formula	system	functional	remark	result
a shorted capacitor of wurtzite Al0.67Sc0.33N (0001) between Mo(110) electrodes	8 cation planes thick, ordered alloy with zigzag chains of the rarer cation, bcc Mo strained to fit the film, abrupt single-domain model, polarized from bottom to top, with one N vacancy in the layer of cation plane 4 from the bottom, one per 83 Å², neutral cell, planes counted from the interface that the polarization points away from	r2SCAN+rVV10	not checked against measurements	Fermi-level density of states of cation layer 7 0.012 per eV per cation; Fermi-level density of states of cation layer 8 0.057 per eV per cation
(001)-oriented tetragonal P4mm PbTiO3 sandwiched between SrO-terminated SrRuO3(001) (bottom) and Au(001) (top), with the electrodes shorted	17 cation planes ending in TiO2, cubic perovskite SrRuO3 and fcc Au electrodes coherently matched to the film, abrupt single-domain model, P pointing from the top interface toward the bottom, plane 1 next to the top interface	r2SCAN+rVV10	not checked against measurements; the top electrode is strained by up to 5.7%	Fermi-level density of states of cation layer 7 1.4e-05 per eV per cation; Fermi-level density of states of cation layer 8 9.2e-06 per eV per cation; Fermi-level density of states of cation layer 9 1.2e-05 per eV per cation; Fermi-level density of states of cation layer 10 4.9e-05 per eV per cation; Fermi-level density of states of cation layer 11 0.00083 per eV per cation; Fermi-level density of states of cation layer 12 0.00045 per eV per cation
ferroelectric Pca2_1 ZrO2(001) film sandwiched between Hf(0001) electrodes under short-circuit conditions	8 cation planes thick, hcp Hf strained to fit the film, abrupt single-domain model, polarization counted from cubic fluorite, planes counted from the interface that the polarization points away from	r2SCAN+rVV10	not checked against measurements	Fermi-level density of states of cation layer 7 0.079 per eV per cation; Fermi-level density of states of cation layer 8 0.31 per eV per cation